With r2SCAN+rVV10, we obtain for C11H13NO in P21 an electron density of states mass of 2.8 m_e, an effective density of conduction states at 300 K of 1.2e+20 per cm³, a distance to the next conduction band of 0.08 eV, a hole mass of 8.8 m_e, a hole density of states mass of 10 m_e and an effective density of valence states at 300 K of 8.1e+20 per cm³.
With r2SCAN+rVV10, we obtain for Ag2PtI5 (silver platinum iodide) in Cm a states at the Fermi level per eV per atom of its element (Ag 4d) of 0.067, a states at the Fermi level per eV per atom of its element (Pt 5d) of 0.16 and a states at the Fermi level per eV per atom of its element (I 5p) of 0.14.
Calculations on intermetallic RuIr in P-6m2 with r2SCAN meta-GGA yield a colour CIELAB (L*) of 87, a colour CIELAB (a*) of -2, a colour CIELAB (b*) of 0.00 and a colour CIELAB (C*) of 2.
Calculations on Na2 Sb1 Sc1 Se4 in P2/m with r2SCAN+rVV10 yield an energy above hull of 16 meV/atom, a cohesive energy of 3.79 eV/atom, a density of 4.56 g/cm³ and a formation energy with spin-orbit coupling of -1.279 eV/atom.
Calculations on intermetallic FeGaAl in Pmmm with r2SCAN meta-GGA yield a nearest neighbours (Fe–Ga) of 2.47 Å and a nearest neighbours (Fe–Al) of 2.49 Å.
With r2SCAN+rVV10, we obtain for InGa7Sb8 in F-43m a bulk modulus of 54 GPa.
With r2SCAN meta-GGA, we obtain for TiNb2Sb (titanium niobium antimonide) in Ama2 an elastic constant (C11) of 254 GPa, an elastic constant (C12) of 117 GPa, an elastic constant (C13) of 120 GPa, an elastic constant (C22) of 236 GPa, an elastic constant (C23) of 129 GPa and an elastic constant (C33) of 229 GPa.
With r2SCAN meta-GGA, we obtain for MnCoP (manganese cobalt phosphide) in Pnma (remark: metallic, and in good metals electrons carry most of the heat) a bulk over shear modulus of 1.51, a longitudinal sound speed of 6.76 km/s, a transverse sound speed of 4.01 km/s, a mean sound speed of 4.44 km/s, a Debye temperature of 589 K and a minimum lattice thermal conductivity of 1.6 W/(m K).
Calculations on PbMg(CO3)2 in R-3 with r2SCAN meta-GGA yield a formation energy of -1.85 eV/atom.
With r2SCAN+rVV10, we obtain for C10H11ClN2OS in P-1 a formation energy of -0.16 eV/atom.
With r2SCAN meta-GGA, we obtain for Li2Ti3O7 in P21/m a distance to the next valence band of 0.00 eV.
With r2SCAN meta-GGA, we obtain for SrRhRuO6 (strontium rhodium ruthenium oxide) in P312 a field gradient Vzz (Sr) of -1.02 ×10²¹ V/m², a field gradient's asymmetry (Sr) of 0.00, a quadrupole coupling size (Sr) of 7.50 MHz, a highest NQR line (Sr) of 1.25 MHz, a field gradient Vzz (Rh) of -10.9 ×10²¹ V/m² and a field gradient's asymmetry (Rh) of 0.00.